Within r2SCAN + SOC + Boltzmann transport with a constant mean free path, ZrRhGe (space group Pnma) (r2SCAN structure, axes b < a < c) (remark: the same calculation in r2SCAN missed its lab check) is found to have a 295 K ordinary Hall coeff. (low field, B along a, − for electrons, + for holes) of -1.07 ×10⁻¹⁰ m³/C, an ordinary Hall coefficient R0 at 295 K in a weak field parallel to b (negative for electron-like carriers) of 1.87 ×10⁻¹⁰ m³/C, a low-field ordinary RH (295 K, H ∥ c) of 1.76 ×10⁻¹⁰ m³/C and a direction-averaged ordinary low-field Hall coefficient RH at 295 K (negative for electrons) of 0.853 ×10⁻¹⁰ m³/C. Within LDA on r2SCAN+rVV10 geometries, a substrate-free HfO2 film with a thickness of 6 cation layers, cut parallel to the (100) plane of the polar Pca21 crystal (polar axis c, with 2 NH3 taken up on each face per 25 Å² cell) (remark: not checked against measurements; it may have no barrier to the lower form; only metastable) is found to have a surface energy γ (mean of both faces, relative to the crystal and free NH3 at 0 K) of 0.17 J/m2, a relative energy ΔE taking the bulk m-phase (P21/c) and isolated NH3 at 0 K as zero of 94.6 meV per cation and a reaction energy per NH3 taken up by the bare film (negative if exothermic) of -1.369 eV. Interstitial Ag in beta-Si3N4 (space group P63/m) (charge +1) was studied in r2SCAN (remark: such values missed their lab check), where its N 1s ΔBE (initial state, defective minus perfect crystal, 3-atom average at 2.4 Å from the defect center) equals 1.03 eV and its N 1s ΔBE (initial state, defective minus perfect crystal, 6-atom average at 2.8 Å from the defect center) equals 0.67 eV. Within HSE06, interstitial H near the interface of HfO2/SiO2 on Si(110) (1.7 Å into the amorphous SiO2 from interface 4, the lower (110) face of Si against SiO2, bonded to 1 O at charge +1, bonded to 2 Hf at charge -1) (remark: one site in one model; its depth differs with its charge; this method missed its lab check) is found to have a Fermi energy relative to the Si VBM at which charge states +1 and -1 are equally stable of 0.92 eV, an EC − Et (+1/-1, Si) of 0.20 eV, a trap energy ET − EV for the +1/-1 transition, with respect to the a-HfO2 valence band of 3.51 eV, an E_CBM(a-HfO2) − ε(+1/-1) of 2.04 eV, a trap energy ET − EV for the +1/-1 transition, with respect to the a-SiO2 valence band of 4.40 eV and an E_CBM(a-SiO2) − ε(+1/-1) of 3.07 eV. Within LAK, VRh (space group P4/mmm) (r2SCAN structure) (remark: the lattice has imaginary phonons at 295 K in one or more functionals) is found to have a Fermi velocity averaged over the Fermi surface of 5.38 ×10⁵ m/s. Within transition-state theory on optB88-vdW//r2SCAN+rVV10, the reaction [C5H4N]* + HfCp(NMe2)3 → NMe2* + [C5H4N]Hf(C5H5)(NMe2)2* (HfCp(NMe2)3 = (cyclopentadienyl)tris(dimethylamido)hafnium) at a full inhibitor layer of pyridine (bound by pyridine → C5H4N* + ½ H2; 4.7 per nm²), less one molecule per cell, on clean copper (111) surface (1.48 nm² cell, gas at 10 Pa) (remark: not checked against measurements; a surface atom is drawn up, over an unknown barrier; from a constrained structure, not a true saddle; the final products' energy is unknown; with estimated vibrations) is found to have a log10(net TOF / s⁻¹) at 150 °C, without competing reactions of -25.5, a log10(net TOF / s⁻¹) at 250 °C, without competing reactions of -21.2 and a log10(net TOF / s⁻¹) at 350 °C, without competing reactions of -18.1. The reaction SiHCl3(g) → SiCl3* + H* (dissociative adsorption; SiCl3 goes to the Si rest atom and H to the Si adatom) at an adatom and the nearest rest atom (bare Si and bare Si) on clean Si(111)-2×2 with adatoms (1.54 nm² cell) was studied in RPBE//r2SCAN+rVV10 (remark: r2SCAN+rVV10 missed its lab check on barriers; a barrierless path may exist), where its activation energy from the adsorbed state equals 0.55 eV, its barrier height measured from the separated reactants equals 0.75 eV, its ΔE‡_rev equals 1.93 eV and its overall energy barrier (largest rise from any state to a subsequent one) equals 0.75 eV. Within r2SCAN on r2SCAN+rVV10 geometries, a surface Ni atom (bonded to H, 6 Al and 4 Ni, and to Si of the adsorbate; level with the adsorbate-free surface's top heavy atom; one of 2 alike) beside intact adsorbed Si2H6 on bare NiAl(110) surface (coverage 1.08 per nm²) (remark: partly dissociated, with a bond stretched by over 18%) is found to have a Bader atomic charge q(Ni) in the electronic ground state of -1.33 e and a q_Bader(Ni) with the core hole (hole charge included) of -0.56 e. Within RPBE + harmonic transition-state theory on rescaled rev-vdW-DF2 geometries and vibrations, inward diffusion of H at the Rh(111) surface (the most weakly bound atom of an adsorbed layer of 10.6 H atoms/nm² (6 per cell), with the others left on the surface, from its most stable site up to 2.15 Å deep to that 2.15 to 4.3 Å deep, no tunneling) (remark: not checked against measurements) is found to have a base-10 logarithm of the rate constant in s⁻¹ at 200 °C of 6.9, a base-10 logarithm of the rate constant in s⁻¹ at 300 °C of 7.9 and a base-10 logarithm of the rate constant in s⁻¹ at 400 °C of 8.7. a single Fe adatom on bare Ti-terminated TiN(111) was studied in r2SCAN+rVV10 (remark: this method missed its lab check on metal adatoms; functionals disagree on its spin; the slab's magnetism may be an artefact), where its energy of adsorption from the free atom (negative for stable adsorption) equals -3.943 eV. Al,Ta co-doped antipolar orthorhombic Pbca ZrO2 with 6.25% Al and 6.25% Ta on the cation sites (stress-free, one quasi-random Zr28Al2Ta2O64 cell) was studied in PBEsol (remark: not checked against measurements), where its min(apc, bpc, cpc) equals 4.987 Å, its intermediate pseudocubic lattice parameter equals 5.045 Å and its largest of the three pseudocubic cell lengths equals 5.216 Å. the gas-phase dissociation ReOF4⁻ → ReF4⁻ + O was studied in ωB97M-V//ωB97X-D3(BJ) (remark: not checked against measurements; far from the other functionals; a ground state's spin is unsure), where its D(0 K) equals 5.86 eV. Within ωB97M-V//r2SCAN+rVV10, the reaction Ga* + 3 F* + DME(g) → Ga vacancy + GaF3(DME)(g) (DME = 1,2-dimethoxyethane) at a top Ga atom (originally bonded to 3 F and 2 O) on surface-fluorinated β-Ga2O3(010), 11.6 F nm⁻² (1.37 nm² cell) (remark: not checked against measurements; the surface is metastable, as it has a lower form) is found to have an overall reaction energy per atom removed of 3.38 eV. Within RPBE on rescaled r2SCAN geometries, a freestanding [100]-oriented nanowire, 0.43 nm in diameter, of Ir (space group Fm-3m, no. 225) (4 atoms per repeat) (remark: this method missed its lab check on elements' work functions) is found to have an electron work function of 4.73 eV. the ionization of [Co(C6H6O7)(H2O)3] in water to its conjugate base [Co(C6H5O7)(H2O)3]⁻ and H⁺ (ligand, in any protonation state: citrate) was studied in ωB97M-V/C-PCM//B3LYP-D4 with no outer waters and a literature proton hydration energy (remark: the same calculation in ωB97M-V/SMD missed its lab check), where its pK_a at 25 °C equals 3.8. The reaction O-SiH(NMe2)2* + H2O + H2O → O-SiH(NMe2)(OH)* + HNMe2 + H2O (co-reactant's ligand exchange; following O-H* + SiH(NMe2)3 → O-SiH(NMe2)2* + HNMe2; the grafted Si is bonded to one O of the surface) on α-cristobalite SiO2(101) with 4.9 single silanols per nm² (1.63 nm² cell) was studied in ωB97M-V//r2SCAN+rVV10 with a CCSD(T) cluster correction (remark: r2SCAN+rVV10 missed its lab check on barriers), where its activation energy from the adsorbed state equals 1.06 eV, its ETS − E(separated reactants) equals -0.18 eV, its reverse barrier from the adsorbed products equals 0.89 eV and its effective energy barrier including the desorption step (largest climb from any state to any later state) equals 1.11 eV. Within r2SCAN, N occupying the oxygen site in a-InGaZnO4 cooled from the melt at 3 K/ps (at an O site originally bonded to Ga at 1.88 Å, Zn at 2.02 Å, Zn at 2.10 Å, In at 2.29 Å) (remark: a learned potential made the glass; not checked against measurements, and a related check on crystals missed; a single hole may be bound too weakly; one site in one model) is found to have a (0/−) CTL below the CBM of 0.44 eV and a (0/−) CTL above the VBM of 1.04 eV. Within ωB97M-V/C-PCM//B3LYP-D4, Si–N bond cleavage in the silicon nitride cluster model Si(NH2)3-N(SiH3)2 by F⁻ with NH4⁺ in aqueous solution (3 further explicit waters, etchant at 1 mol/L, its parts already together, associative path) (remark: this method missed its lab check; probably overstates the barrier, as another protonated group would leave first; ωB97M-V's Si-N barriers are far below those from measured etch rates) is found to have a ΔG‡ at 25 °C (maximum rise in G from the reactants or any prior minimum) of 71.3 kJ mol⁻¹ and a log10 of the per-bond transition state theory rate in s⁻¹ at 25 °C with 1 M preformed etchant complex of 0.3. Within rev-vdW-DF2//r2SCAN+rVV10, the reaction O-H* + Ru(PhEt)(Et-chd) → O-Ru(PhEt)(Et-chd·H)* (Ru(PhEt)(Et-chd) = (1-ethyl-1,4-cyclohexadiene)(ethylbenzene)ruthenium) on amorphous Al2O3 with 7.2 OH/nm² (1.11 nm² cell) (remark: r2SCAN+rVV10 missed its lab check on barriers; a lower path may exist; crowded by its periodic images; one patch of a glass that a learned potential made; the slab has a lower form) is found to have an activation barrier from the adsorbed state of 1.50 eV and an energy of the transition state with respect to the separated reactants of 0.45 eV. Within optB88-vdW//rev-vdW-DF2, Co(CH3CH(CH2)NC(CH3)NCH(CH3)CH3) adsorbed on Co/Si-terminated CoSi(100) (remark: the same calculation in rev-vdW-DF2 missed its lab check) is found to have an E_form using solid Co and CH4, NH3 and H2 gases as references of 5.52 eV. the elementary step *Al(CH3CH(CH2)CH3)(CH3) → *Al(CH3CH(CH2)CH3) + *CH3 on Al3Ti(110) (Al termination) was studied in RPBE//rev-vdW-DF2 (remark: no saddle, as the path falls straight to the products), where its barrier along the proposed path, relative to the adsorbed reactant equals 0.17 eV. the reaction TiF4* + Si* → TiF3* + SiF* on Si-terminated C54-TiSi2(111) was studied in harmonic transition-state theory on optB88-vdW//rev-vdW-DF2 (remark: the same calculation in rev-vdW-DF2 missed its lab check on barriers; the surface itself rearranges; the saddle is only one stage's, and another may be higher; DFT didn't follow the whole path), where its log10 of the forward rate constant in site⁻¹ s⁻¹ at 200 °C and unit coverages equals 7.8, its log10 of the forward rate constant in site⁻¹ s⁻¹ at 300 °C and unit coverages equals 8.6 and its log10 of the forward rate constant in site⁻¹ s⁻¹ at 400 °C and unit coverages equals 9.1. Within LAK on r2SCAN geometries, an In atom (neighbours O at 2.21, 2.23, 2.26, 2.27 and 2.32 Å; H at 1.86 Å; nearest metal In at 3.32 Å; 1.86 Å from the defect) at an O vacancy holding one H (charge +1; as H on metal; the missing O was bonded to 3 In; nearest metals In at 2.3 Å, In at 2.7 Å, In at 2.8 Å, In at 2.8 Å and In at 3.6 Å) in amorphous In2O3 (remark: such values missed their lab check, which had only other elements; a learned potential made the glass) is found to have a ¹¹⁵In C_Q of -194 MHz and an EFG asymmetry parameter η of 0.69. Within B3LYP-D4/C-PCM with no outer waters, aqueous [Co(C2O4)(H2O)4]⁺ (octahedral, singlet, ligand bound by 2 carboxyl O; ligand, in any protonation state: oxalate) is found to have a highest harmonic vibrational frequency of 3774 cm^-1.